| Compound | Space group | System | Theory | Remark | Result |
|---|---|---|---|---|---|
| m-zirconia | - | substitutional W impurity at the Zr site, charge -1, spin 3/2, about C1 symmetry, nucleus: W with 6 O at 2.03 to 2.23 Å, part of the defect and with the most spin | PBEsol on HSE06 geometries | transition-metal guests' couplings missed their lab check; much of the isotropic part may be the PAW potential's error; the PAW potential made test molecules' isotropic parts too large; the orbital term is left out, and may be large; the isotropic part lacks core polarization | A_iso(¹⁸³W) -87.0 MHz |
| alpha-gallium nitride | - | Cd–Cd complex (Cd_Ga–Cd_Ga), net spin 1 μB at charge -1 and 0 μB at charge -2 | r2SCAN meta-GGA | the pair isn't bound at some charges; such energies were too low in their lab check | vertical emission energy for radiative capture of an electron by the defect in charge state -1 1.08 eV; vertical optical transition energy for electron ionization at q = -2 1.66 eV; vertical PL energy, valence band hole captured by the defect at q = -2 0.70 eV; vertical photoionisation energy for hole release from charge state -1 1.29 eV |
| amorphous In-Zn oxide (In:Zn = 1:1) | - | O atom (bonded to 2 In and 1 Zn at 1.89 to 2.12 Å), defect-free, quenched sample 6 | r2SCAN meta-GGA | such values missed their lab check; a learned potential made the glass | ¹⁷O C_Q 4.01 MHz; asymmetry ηQ of the quadrupole coupling tensor 0.37 |
| ZnEt2 adsorbed on bare amorphous Al2O3 | - | coverage 0.90 per nm², reacted: split into ZnC2H5 (on O) and C2H5 (on Al), 1 Zn-C bond opened | r2SCAN+rVV10 | not checked against measurements; one small patch, and a learned potential made the glass; other products may be lower | reactive chemisorption energy, gas-phase reference (negative = exothermic) -1.95 eV |
| gaseous W(NH2) | - | name: amidotungsten | G0W0@ωB97X-D3(BJ)//ωB97X-D3(BJ) | not checked against measurements; a ground state's spin is unsure | binding energy of occupied level 1 counted down from the HOMO, degenerate levels counted once 6.3 eV; binding energy of occupied level 2 counted down from the HOMO, degenerate levels counted once 7.8 eV; binding energy of occupied level 3 counted down from the HOMO, degenerate levels counted once 8.0 eV; binding energy of occupied level 4 counted down from the HOMO, degenerate levels counted once 8.0 eV; binding energy of occupied level 5 counted down from the HOMO, degenerate levels counted once 11.0 eV; binding energy of occupied level 6 counted down from the HOMO, degenerate levels counted once 14.5 eV |
| interstitial H near the interface of amorphous La2O3 on amorphous SiO2 | - | 5.5 Å into the amorphous La2O3 from interface 1, bonded to 1 La + 1 O at charge +2, bonded to 4 La at charge -1 | HSE06 hybrid DFT | one site in one model; a metastable level; the glass itself may hold the carrier; includes a wider rearrangement of the stack; the H stays a proton, with its electrons on the stack's own atoms; not converged with the cell's size; its depth differs with its charge; this method missed its lab check; includes rebonding | ε_vert(0→+1) − E_VBM(a-La2O3) 3.06 eV; structural relaxation energy after vertical charging, q = 0 to q = +1 1.42 eV; total mass-weighted displacement, +1/0 25.8 amu^½ Å |
| tungsten carbide | #187 | free-standing (0001) slab, 1.28 nm thick,, 9 atomic layers, both faces W-terminated, with 6.8 O atoms/nm² adsorbed in an ordered layer on the top face, 300 K, current along [11-20] | PBEsol on rescaled r2SCAN geometries | not checked against measurements | ballistic conductance divided by width (Gb/W) 6.32 G₀/nm; conductance per unit cross-section in the ballistic limit 0.385 ×10¹⁵ S/m²; ballistic G/A as a fraction of the bulk value 1.27; electrical conductivity normalized to the bulk value for the same constant relaxation time 1.26; ballistic conductance normalized to the clean-film value in the same crystallographic direction 0.903 |
| interstitial Ca in amorphous Al3O3N | - | Fermi level at mid-gap | HSE06 on r2SCAN geometries | not checked against measurements; a learned potential made the glass | equilibrium charge state 2 e |
| Te-doped 2H-WSe2 (P63/mmc, 6.25% of Se sites substituted, 2.0×10²¹ cm⁻³) | - | bulk layered crystal, periodic array of neutral dopants, at the undoped r2SCAN+rVV10 lattice | r2SCAN+rVV10 | not checked against measurements | mean normal strain (εxx + εyy + εzz)/3 on freeing the cell 0.589 %; c-axis lattice strain upon cell relaxation 0.982 %; eigenstrain perpendicular to the c axis 0.392 %; linear lattice strain per unit dopant concentration 2.92 Å3; calculated bandgap variation arising from impurity-induced lattice strain alone 0.043 eV |
| Ir(111) (clean) | - | band of the umbrella of CH3 bonded to C (one mode per cell) at the reacting site before the step Et* + H* → C2H6 (earlier: C2H6 dissociates at a bond to H), 1.0 nm² cell | rev-vdW-DF2 | not checked against measurements | absolute IR intensity A per cell (E-field perpendicular to the surface) 0.4 km/mol |
| Cl_O in amorphous In-Zn oxide (In:Zn = 2:1) | - | at an O site originally bonded to Zn at 1.87 Å, In at 2.04 Å, Zn at 2.05 Å | HSE06 hybrid DFT | a learned potential made the glass; not checked against measurements; one site in one model; includes a lasting rearrangement of the glass | O vacancy filling energy relative to ½Cl2 (q = 0 empty, q = +1 filled, EF at the CBM, negative if exothermic) -2.40 eV; O vacancy filling energy relative to ½Cl2 (q = +2 empty, q = +1 filled, EF at the CBM, negative if exothermic) -3.26 eV |
| SiO2 on the polar faces of GaN | - | added Cl atom (bonded to 2 Ga at 2.34 to 2.46 Å with an angle of 76°; 1.0 Å into the amorphous SiO2 from the interface at the Ga face (0001) of GaN) at a Ga dangling bond (backed by three N) with added Cl (charge 0; 0.1 Å into the amorphous SiO2 from the interface at the Ga face (0001) of GaN) in a stack | HSE06 hybrid DFT | one small model of the interface | IAO partial charge on Cl in the ground state -0.10 e |